Computed values

Crystal & System & Functional & Remark & ⁷¹Ga quadrupole coupling C_Q (eQV_zz/h) [MHz] \\
\hline
a-InGaZnO4 (low density, 5.53 g/cc) & Ga atom (bonded to 4 O; 3.43 Å from the defect) at interstitial H (charge -1; as H on metal; nearest metals Ga at 1.7 Å, Ga at 2.0 Å, Zn at 2.9 Å, Ga at 2.9 Å and Ga at 3.4 Å) & LAK on r2SCAN geometries & such values missed their lab check; a learned potential made the glass; usually not the lowest form at this charge; includes a lasting rearrangement of the glass & 15.2 \\